Calculated properties

HSEsol predicts that zinc replacing germanium in rutile GeO2 (P42/mnm, tetragonal) (most stable geometry for each charge state) (remark: not checked against measurements) has a min eig(Pij), elastic dipole tensor, q = -2, EF − E_VBM = 0 (positive for expansion) of 7.9 eV, a median eigenvalue of Pij for q = -2 and EF = Ev (positive = lattice expansion) of 13.7 eV and a largest principal elastic dipole component, q = -2, Fermi level referenced to and set at the VBM (positive sign for lattice dilation) of 16.5 eV.
DFT-HSE06 predicts that As on Si's site next to As on Si's site in diamond cubic Si (Fd-3m) (in its lowest form at each charge) has a P_min (q = 0), lowest principal value of the elastic dipole tensor Pij (P > 0 for expansion) of 0.5 eV, an intermediate eigenvalue of the elastic dipole tensor in charge state 0 (positive for lattice expansion) of 0.5 eV and a maximum eigenvalue of the elastic dipole tensor Pij for q = 0 (positive = expansive) of 9.2 eV.
DFT-r2SCAN gives a complex of silicon replacing gallium and carbon replacing oxygen in β-Ga2O3 (most stable geometry for each charge state) (remark: the pair may not be bound; not checked against measurements) a min eig(Pij), elastic dipole tensor, q = +1, EF − E_VBM = 0 (positive for expansion) of -12.4 eV, a median eigenvalue of Pij for q = +1 and EF = Ev (positive = lattice expansion) of 4.3 eV and a largest principal elastic dipole component, q = +1, Fermi level referenced to and set at the VBM (positive sign for lattice dilation) of 5.3 eV.
DFT-r2SCAN gives Mg on Cu's site in Cu2O (Pn-3m) (in its lowest form at each charge) (remark: the supercell may bias an open shell's anisotropy; not checked against measurements) a P_min (q = 0), lowest principal value of the elastic dipole tensor Pij (P > 0 for expansion) of -9.8 eV, an intermediate eigenvalue of the elastic dipole tensor in charge state 0 (positive for lattice expansion) of -9.5 eV and a maximum eigenvalue of the elastic dipole tensor Pij for q = 0 (positive = expansive) of -7.5 eV.
DD-r²SCAN gives the tantalum interstitial in β-Si3N4 (P63/m, hexagonal) (most stable geometry for each charge state) (remark: the supercell may bias an open shell's anisotropy; not checked against measurements) a P_min (q = 0), lowest principal value of the elastic dipole tensor Pij (P > 0 for expansion) of 1.2 eV, an intermediate eigenvalue of the elastic dipole tensor in charge state 0 (positive for lattice expansion) of 1.2 eV and a maximum eigenvalue of the elastic dipole tensor Pij for q = 0 (positive = expansive) of 18.3 eV.
DFT-r2SCAN gives a complex of the nitrogen vacancy and lithium replacing gallium in GaN (most stable geometry for each charge state) (remark: not checked against measurements) a min eig(Pij), elastic dipole tensor, q = -1, EF − E_VBM = 0 (positive for expansion) of -5.3 eV, a median eigenvalue of Pij for q = -1 and EF = Ev (positive = lattice expansion) of -5.3 eV and a largest principal elastic dipole component, q = -1, Fermi level referenced to and set at the VBM (positive sign for lattice dilation) of 0.8 eV.
DFT-r2SCAN predicts that a complex of carbon replacing oxygen and aluminum replacing zirconium in ordered Hf0.5Zr0.5O2 (Pc, monoclinic) (ordered phase of the alloy, minimum-energy defect configuration at each q) (remark: not checked against measurements) has a min eig(Pij), elastic dipole tensor, q = +3, EF − E_VBM = 0 (positive for expansion) of 0.0 eV, a median eigenvalue of Pij for q = +3 and EF = Ev (positive = lattice expansion) of 5.1 eV and a largest principal elastic dipole component, q = +3, Fermi level referenced to and set at the VBM (positive sign for lattice dilation) of 9.2 eV.
DFT-HSE06 predicts that a complex of silicon replacing hafnium and silicon replacing hafnium in HfO2 (Pca21, orthorhombic) (most stable geometry for each charge state) (remark: not checked against measurements) has a P_min (q = 0), lowest principal value of the elastic dipole tensor Pij (P > 0 for expansion) of -29.0 eV, an intermediate eigenvalue of the elastic dipole tensor in charge state 0 (positive for lattice expansion) of -16.7 eV and a maximum eigenvalue of the elastic dipole tensor Pij for q = 0 (positive = expansive) of 9.2 eV.
DD-r²SCAN gives a complex of fluorine replacing carbon and a carbon antisite on the silicon site in 4H-SiC (most stable geometry for each charge state) (remark: not checked against measurements) a min eig(Pij), elastic dipole tensor, q = +2, EF − E_VBM = 0 (positive for expansion) of -15.3 eV, a median eigenvalue of Pij for q = +2 and EF = Ev (positive = lattice expansion) of -10.4 eV and a largest principal elastic dipole component, q = +2, Fermi level referenced to and set at the VBM (positive sign for lattice dilation) of 9.2 eV.
DFT-HSE06 gives a complex of the nitrogen vacancy and arsenic replacing nitrogen in AlN (at the energy minimum of the migration path) (remark: a rival form or path lies close; not checked against measurements) a min eig(Pij), elastic dipole tensor, q = +1, EF − E_VBM = 0 (positive for expansion) of 18.4 eV, a median eigenvalue of Pij for q = +1 and EF = Ev (positive = lattice expansion) of 19.1 eV and a largest principal elastic dipole component, q = +1, Fermi level referenced to and set at the VBM (positive sign for lattice dilation) of 24.7 eV.
DFT-r2SCAN gives interstitial Cu in rutile SnO2 (P42/mnm) (in the lowest form on its migration path) (remark: not checked against measurements) a min eig(Pij), elastic dipole tensor, q = +1, EF − E_VBM = 0 (positive for expansion) of 10.1 eV, a median eigenvalue of Pij for q = +1 and EF = Ev (positive = lattice expansion) of 10.4 eV and a largest principal elastic dipole component, q = +1, Fermi level referenced to and set at the VBM (positive sign for lattice dilation) of 15.9 eV.
DD-r²SCAN predicts that a complex of the hydrogen interstitial and nitrogen replacing oxygen in anatase TiO2 (most stable geometry for each charge state) (remark: not checked against measurements) has a P_min (q = 0), lowest principal value of the elastic dipole tensor Pij (P > 0 for expansion) of 1.5 eV, an intermediate eigenvalue of the elastic dipole tensor in charge state 0 (positive for lattice expansion) of 3.2 eV and a maximum eigenvalue of the elastic dipole tensor Pij for q = 0 (positive = expansive) of 5.4 eV.
DFT-r2SCAN gives the hydrogen interstitial in alpha-Al2O3 (at the energy minimum of the migration path) (remark: not checked against measurements) a min eig(Pij), elastic dipole tensor, q = +1, EF − E_VBM = 0 (positive for expansion) of -0.7 eV, a median eigenvalue of Pij for q = +1 and EF = Ev (positive = lattice expansion) of 3.6 eV and a largest principal elastic dipole component, q = +1, Fermi level referenced to and set at the VBM (positive sign for lattice dilation) of 11.9 eV.
DFT-PBEsol predicts that the iron interstitial in InGaZnO4 (P2/m, monoclinic) (cation-ordered structure, lowest-energy configuration along the migration path) (remark: the supercell may bias an open shell's anisotropy; not checked against measurements) has a min eig(Pij), elastic dipole tensor, q = +3, EF − E_VBM = 0 (positive for expansion) of 9.3 eV, a median eigenvalue of Pij for q = +3 and EF = Ev (positive = lattice expansion) of 16.9 eV and a largest principal elastic dipole component, q = +3, Fermi level referenced to and set at the VBM (positive sign for lattice dilation) of 40.2 eV.
DFT-r2SCAN predicts that the oxygen interstitial in hcp Ti (at the energy minimum of the migration path) (remark: the same calculation in PBEsol missed its lab check) has an algebraically smallest eigenvalue of Pij, the elastic dipole tensor (positive if the crystal expands) of 2.0 eV, an intermediate principal elastic dipole component (sign convention: positive = expansive) of 2.0 eV and a maximum eigenvalue of the elastic dipole tensor Pij (positive = expansive) of 3.7 eV.
DFT-HSE06 gives the hydrogen interstitial in GaP (at the energy minimum of the migration path) (remark: not checked against measurements) a min eig(Pij), elastic dipole tensor, q = +1, EF − E_VBM = 0 (positive for expansion) of 4.9 eV, a median eigenvalue of Pij for q = +1 and EF = Ev (positive = lattice expansion) of 4.9 eV and a largest principal elastic dipole component, q = +1, Fermi level referenced to and set at the VBM (positive sign for lattice dilation) of 9.7 eV.